DFT results

Formula, Symmetry, Case, Method, Remark, Result
amorphous Ga-Zn mixed oxide with a molar Ga-to-Zn ratio of 1:1, -, "O atom (neighbours Ga at 1.85 Å (which has 4 O), Zn at 1.94 Å (3 O), Zn at 2.02 Å (4 O), Zn at 2.09 Å (3 O); 2.77 Å from the defect) at an O vacancy (charge +1; the missing O was bonded to 4 Zn; nearest metals Zn at 1.9 Å, Zn at 1.9 Å, Zn at 2.1 Å, Zn at 2.8 Å and Ga at 3.3 Å)", r2SCAN, a learned potential made the glass; this form is never the stable one in HSE06, local s spin magnetization inside the PAW sphere 0.008 electrons; p component of the local spin magnetization in the PAW sphere 0.059 electrons
pentatitanium trisilicide, "P6₃/mcm, hexagonal", "randomly placed Ti vacancies, 6.2 defects per 100 lattice sites, i.e. 10% of the Ti sublattice", r2SCAN on PBEsol geometries, -, approximate relative contribution of titanium to the PDOS at E_F 97 %; approximate relative contribution of silicon to the PDOS at E_F 3 %
a 6-atom Fe cluster on graphene, -, "lowest form found, unreacted with the surface", r2SCAN+rVV10, this method missed its lab check, "binding energy per atom relative to isolated adatoms (positive = bound) 1.96 eV; ΔE for detaching one adatom to infinite separation on the surface 2.90 eV; formation energy per metal atom (reference: bulk metal) 2.27 eV; average binding energy per atom of the supported cluster, free-atom reference (positive = bound) 2.61 eV; fragmentation energy into adsorbed clusters of 4 and 2 atoms 4.05 eV; fragmentation energy into adsorbed clusters of 3 and 3 atoms 4.22 eV"
gaseous TiCl(NH3), -, name: amminechlorotitanium, B2GP-PLYP-D3(BJ)//ωB97X-D3(BJ), not checked against measurements, vertical detachment energy of the anion 0.63 eV